DFT results

trigonal Cd3HgZn2Se6 (space group P3m1)
functional: r2SCAN+D3(BJ)
cell volume per atom: 26.4 A^3/atom